Calculated properties

crystal & symmetry & system & theory & remark & defect formation energy [eV] \\
\hline
GaAl3N4 & R-3m & neutral V_N center (next to 6 Al), 32-atom host supercell, chemical potentials taken from the elemental phases & MACE-MPA-0 (machine-learned potential) & - & 5.11 \\
GeSi2N4 & Pm & neutral V_N center (site 1 of 8), 28-atom host supercell, chemical potentials taken from the elemental phases & PBEsol & doubtful: it includes the strain energy of another functional's geometry & 4.09 \\
Li2PtSb & F-43m & neutral V_Pt center, 32-atom host supercell, chemical potentials taken from the elemental phases & optB88-vdW & doubtful: it includes the strain energy of another functional's geometry & 1.21 \\
In4TeSe2S & R3m & neutral In interstitial, 32-atom cell, from the pure elements & PET-OMat-S+D3(BJ) (machine-learned potential) & - & 1.11 \\
magnesium metal & R-3m & neutral V_Mg center (site 2 of 2), 27-atom host supercell, chemical potentials taken from the elemental phases & LAK & doubtful: it includes the strain energy of another functional's geometry & 1.03 \\
tausonite (strontium titanium oxide) & - & neutral Sr_Ti center, 35-atom host supercell, chemical potentials taken from the elemental phases & SevenNet-0 (machine-learned potential) & - & 8.35 \\
Ga2AlP2As & P3m1 & neutral V_As center, 24-atom host supercell, chemical potentials taken from the elemental phases & PBE+D3 & doubtful: it includes the strain energy of another functional's geometry & 2.86 \\
Al5P3Sb2 & R3m & neutral Al-on-Sb antisite (site 2 of 2), 40-atom cell, from the pure elements & PBE & doubtful & 1.48 \\
GeSi7 & R3 & neutral Ge_Si center (site 2 of 3), in the germanium-rich limit, using a cell of 32 atoms & PBEsol & - & 0.19 \\
ZnGeNAs & P3m1 & neutral N vacancy, 36-atom cell, from the pure elements & PBE & - & 0.08 \\
Nb3CN2 & P-6m2 & neutral V_C center, 24-atom host supercell, chemical potentials taken from the elemental phases & r²SCAN+D3(BJ) & - & 2.15 \\
BiSbTe3 & P1 & neutral Te vacancy (site 9 of 9), 30-atom cell, from the pure elements & PBE+D3(BJ) & - & 1.53 \\
W3MoSe4Te4 & P3m1 & neutral W_Te center (site 2 of 4), 36-atom host supercell, chemical potentials taken from the elemental phases & rev-vdW-DF2 & - & 4.13 \\
GeSiO4 & Cmmm & neutral V_O center (next to 2 Ge and 1 Si), biaxially strained by -1.5% in the (001) plane (tetragonal {001}), cell of 24 atoms, relative to the elemental phases & PBEsol+D3(BJ) & doubtful: it includes the strain energy of another functional's geometry & 4.89 \\
MoCoNi3Si7 & R3m & neutral Co_i center, 36-atom host supercell, chemical potentials taken from the elemental phases & PBEsol & - & -0.82 \\
PtNi3Si4 & Pmc21 & neutral V_Ni center (site 1 of 3), 32-atom host supercell, chemical potentials taken from the elemental phases & PET-OMat-S (machine-learned potential) & - & 1.96 \\
Co3NiGeSi3 & R3 & neutral V_Ge center, 32-atom host supercell, chemical potentials taken from the elemental phases & SevenNet-l3i5 (machine-learned potential) & - & 0.60 \\
AlGaP2 & P-4m2 & neutral V_Ga center (site 2 of 2), 24-atom host supercell, chemical potentials taken from the elemental phases & PBE & - & 4.41 \\
InGaSeTe & - & neutral V_Se center in a sheet, 36-atom host supercell, chemical potentials taken from the elemental phases & r²SCAN+rVV10 & - & 3.57 \\
GaAl3O6 & R3 & neutral V_Ga center, 40-atom host supercell, chemical potentials taken from the elemental phases & PBEsol & doubtful: it includes the strain energy of another functional's geometry & 9.12 \\
rock-salt NaCl & - & neutral V_Cl center, in the sodium-rich limit, using a cell of 32 atoms & AM05 & doubtful: it includes the strain energy of another functional's geometry & 0.78 \\
WSSe & P3m1 & neutral V_W center (site 1 of 4), 36-atom host supercell, chemical potentials taken from the elemental phases & LDA & doubtful: it includes the strain energy of another functional's geometry & 5.41 \\
InGaAlSb3 & P1 & neutral In vacancy (site 2 of 2), 24-atom cell, from the pure elements & PBE & doubtful: it includes the strain energy of another functional's geometry & 1.38 \\
Cu2In2S3Se & C2 & neutral Se_S center (site 1 of 2), 32-atom host supercell, chemical potentials taken from the elemental phases & PET-OMat-S (machine-learned potential) & - & 0.16 \\